Computed values

Compound & Space group & System & Functional & Remark & ΔE$_{sub}$ [eV] \\
\hline
chalcopyrite copper gallium ditelluride & I-42d & Pt dopant on a Cu site, substitution level 1/8 & DFT (r2SCAN) & - & 0.72 \\
BaSr$_{2}$Zn & C2/m & Mg dopant on a Zn site, substitution level 1/8 & DFT (r2SCAN) & - & 0.38 \\
AgAlO$_{2}$ (silver aluminium oxide) & P6$_{3}$/mmc & Au dopant on an Ag site, substitution level 1/8 & vdW-DF3-opt2 & - & 0.17 \\
Ti$_{2}$Sn & P6$_{3}$/mmc & Ag dopant on a Sn site, substitution level 1/12 & DFT (LDA) & doubtful: it includes the strain energy of another functional's geometry & 1.61 \\